{"formula": "iron oxide (Fe4O5)", "sg": "#63", "xc": "HSE12s", "remark": "not the ground state", "calculated bandgap energy [eV]": 0.00}
{"formula": "Rb2CdGeSe4", "sg": "I-4", "xc": "r²SCAN", "calculated bandgap energy [eV]": 1.97}
{"formula": "Ag-Cu-Zn compound AgCuZn4", "sg": "#12", "xc": "r²SCAN", "calculated bandgap energy [eV]": 0.00}
{"formula": "CuAg3Zn2Si2S8", "sg": "P1", "case": "+2% uniaxial strain along [010], other dimensions held", "xc": "r²SCAN", "calculated bandgap energy [eV]": 1.61}
{"formula": "C12H14Cl2N2O8", "sg": "#2", "case": "at 4.5 GPa", "xc": "rVV10", "calculated bandgap energy [eV]": 3.26}
{"formula": "vanadyl phosphate", "sg": "#129", "case": "started as P4/nmm", "xc": "DSH", "calculated bandgap energy [eV]": 4.30}
{"formula": "Nb-Pd-In-Ga compound Nb2Pd4InGa", "sg": "#47", "case": "+2.25% shear strain between [001] and [100]", "xc": "PBEsol", "calculated bandgap energy [eV]": 0.00}
{"formula": "Ta-Pt compound TaPt2", "sg": "#227", "xc": "HSE06", "calculated bandgap energy [eV]": 0.00}